First-principles data

r2SCAN meta-GGA run on rhombohedral intermetallic SrCa3Mg6Ga2 [R3m, no. 160] finished: electronic DOS in a window of about ±0.4 eV centered on the Fermi energy = 0.580 states/eV per atom
AM05 run on monoclinic AgGe2P3 [Cm, no. 8] finished: electronic DOS in a window of about ±0.4 eV centered on the Fermi energy = 0.148 states/eV per atom
HSE06 hybrid DFT run on Ta2NbMo3 [P4/mmm] finished: electronic DOS in a window of about ±0.4 eV centered on the Fermi energy = 0.615 states/eV per atom
optPBE-vdW run on orthorhombic intermetallic SrRh2Sn2 [Fmmm, no. 69] finished: electronic DOS in a window of about ±0.4 eV centered on the Fermi energy = 0.512 states/eV per atom
r2SCAN meta-GGA run on Li2HfZn2In [I4/mmm] finished: electronic DOS in a window of about ±0.4 eV centered on the Fermi energy = 0.395 states/eV per atom, maximum zone-centre phonon frequency ω_max of the modelled cell = 415.1 cm-1
GGA-PBEsol run on V2MoCr [Cmmm] finished: electronic DOS in a window of about ±0.4 eV centered on the Fermi energy = 0.878 states/eV per atom
HISS run on orthorhombic intermetallic TaNb2Pt3Al6 [Cmmm, no. 65] finished: electronic DOS in a window of about ±0.4 eV centered on the Fermi energy = 0.338 states/eV per atom
SCAN+rVV10 run on orthorhombic intermetallic SrCuAl3 [Fmm2, no. 42] finished: electronic DOS in a window of about ±0.4 eV centered on the Fermi energy = 0.365 states/eV per atom
PBEsol+U run on GdPb3 [R-3m] finished: electronic DOS in a window of about ±0.4 eV centered on the Fermi energy = 0.593 states/eV per atom, spin polarisation of the electronic states near the Fermi level = 6.54 %, largest local magnetic moment (spin contribution) = 6.953 Bohr magnetons
DFT-LDA run on AlB2P3 [P3m1] finished: electronic DOS in a window of about ±0.4 eV centered on the Fermi energy = 0.111 states/eV per atom
GGA-PBEsol run on tetragonal Zn2SnPbSb4 (zinc tin lead antimonide) [I-4, no. 82] finished: electronic DOS in a window of about ±0.4 eV centered on the Fermi energy = 0.143 states/eV per atom, maximum zone-centre phonon frequency ω_max of the modelled cell = 201.2 cm-1, energy of mixing ΔE_mix (reference states: ZnSnSb2 and ZnPbSb2, both in space group I-42d) = 0.711 meV atom⁻¹
r2SCAN meta-GGA run on W8Al3B [P422] finished: electronic DOS in a window of about ±0.4 eV centered on the Fermi energy = 0.593 states/eV per atom, maximum zone-centre phonon frequency ω_max of the modelled cell = 577.1 cm-1, energy of mixing ΔE_mix (reference states: W2B and W2Al, both in space group I4/mcm) = 43.05 meV atom⁻¹
r2SCAN meta-GGA run on monoclinic GeNi2Ru2Si3Sr2 [C2, no. 5] finished: electronic DOS in a window of about ±0.4 eV centered on the Fermi energy = 0.388 states/eV per atom, maximum zone-centre phonon frequency ω_max of the modelled cell = 418.0 cm-1, energy of mixing ΔE_mix (reference states: SrNiRuGe2 and SrNiRuSi2, both in space group I-4m2) = -2.311 meV atom⁻¹
r2SCAN meta-GGA run on monoclinic Fe2Se5Ta2Te [Pm, no. 6] (remark: not the ground state) finished: electronic DOS in a window of about ±0.4 eV centered on the Fermi energy = 0.329 states/eV per atom, spin polarisation of the electronic states near the Fermi level = -54.80 %, largest local magnetic moment (spin contribution) = 2.977 Bohr magnetons
r2SCAN meta-GGA run on orthorhombic Ca2EuIn3La3Zn3 [Imm2, no. 44] finished: electronic DOS in a window of about ±0.4 eV centered on the Fermi energy = 0.886 states/eV per atom, spin polarisation of the electronic states near the Fermi level = 41.27 %, largest local magnetic moment (spin contribution) = 6.971 Bohr magnetons, energy of mixing ΔE_mix (reference states: CaLaZnIn and EuLaZnIn, both in space group F-43m) = 1.917 meV atom⁻¹
r2SCAN meta-GGA run on V3Cr2W7 [Immm] finished: electronic DOS in a window of about ±0.4 eV centered on the Fermi energy = 0.492 states/eV per atom
rVV10 run on monoclinic TiVMoTe6 (titanium vanadium molybdenum telluride) [Cm, no. 8] finished: electronic DOS in a window of about ±0.4 eV centered on the Fermi energy = 0.631 states/eV per atom, VRH shear modulus G = 15.25 GPa, aggregate Young's modulus Y (VRH) = 40.07 GPa, maximum zone-centre phonon frequency ω_max of the modelled cell = 278.9 cm-1, Poisson's ratio (Hill) = 0.314
GAM run on Sn4Ge7Si [P3m1], -3% biaxial strain in the (0001) plane finished: electronic DOS in a window of about ±0.4 eV centered on the Fermi energy = 0.178 states/eV per atom
rVV10 run on Ba4Mg4CuAg3 [I4mm] finished: electronic DOS in a window of about ±0.4 eV centered on the Fermi energy = 0.758 states/eV per atom
GGA-PBEsol run on Ti5Al [Cmmm] finished: electronic DOS in a window of about ±0.4 eV centered on the Fermi energy = 1.259 states/eV per atom
optB88-vdW run on tetragonal WVGe (tungsten vanadium germanide) [P4/nmm, no. 129] finished: electronic DOS in a window of about ±0.4 eV centered on the Fermi energy = 0.810 states/eV per atom
GGA-PBEsol run on monoclinic intermetallic Ba4ZnBi5 [C2/m, no. 12] finished: electronic DOS in a window of about ±0.4 eV centered on the Fermi energy = 0.457 states/eV per atom, VRH shear modulus G = 13.96 GPa, aggregate Young's modulus Y (VRH) = 36.83 GPa, maximum zone-centre phonon frequency ω_max of the modelled cell = 153.1 cm-1, Poisson's ratio (Hill) = 0.319, aggregate compressional wave velocity V_P = 2.627 km s⁻¹
r2SCAN+D3(BJ)-ATM+SOC run on In4NSb2As [Pm] finished: electronic DOS in a window of about ±0.4 eV centered on the Fermi energy = 0.105 states/eV per atom, energy of mixing ΔE_mix (reference states: In4NSb3 and In4NAs3, both in space group Pmm2) = 0.383 meV atom⁻¹
LAK run on tetragonal C2Ge3La2SiW4 [I4mm, no. 107] finished: electronic DOS in a window of about ±0.4 eV centered on the Fermi energy = 0.361 states/eV per atom